DFT results

## OH-terminated α-cristobalite SiO2(101) with 4.9 single Si-OH groups per nm², band of the Hf-O stretch of OH bonded to Hf (the 3rd highest in wavenumber of 3 such; 2 modes per cell) at the reacting site after the step O-HfCl(OH)2* + H2O → O-Hf(OH)3* + HCl (earlier: HfCl4 binds at O-H and loses Cl as HCl, then H2O replaces the grafted group's Cl with OH, releasing HCl (twice)), in-plane cell area of 1.6 nm²
r²SCAN+rVV10 results
remark: such values missed their lab check in r2SCAN+rVV10; the product may have lower forms; less sure, as it couples to atoms that were held
harmonic wavenumber of the band's lowest mode: 538 cm-1
harmonic wavenumber of the band's highest mode: 560 cm-1
harmonic wavenumber (as seen by a field normal to the surface): 539 cm-1
harmonic wavenumber (as seen by a field parallel to the surface): 553 cm-1